Simulation summary

Formula  Space group  System  Theory  Result
MnFePt₆  P4/mmm  -  WC  magnetization M 1.08 μB per atom
Cd₂BeS₂Se  Imm2  -  PET-OMAD-S (machine-learned potential)  arithmetic mean of the Voigt and Reuss shear moduli 23.85 GPa; VRH Young's modulus 63.76 GPa; νH 0.337; longitudinal wave velocity of the polycrystalline aggregate 4.499 km s⁻¹; vt (polycrystal) 2.232 km s⁻¹; Debye temperature ΘD from the average sound velocity 267.0 K
palladium ditelluride  P3̄m1  -  GGA-PBEsol  electronic DOS in a window of about ±0.2 eV centered on the Fermi energy 0.479 states/eV per atom
Ge₈Si₇C  Cm  uniaxially strained by -0.8% along [001]  LDA  average volume per atom 19.4 A^3/atom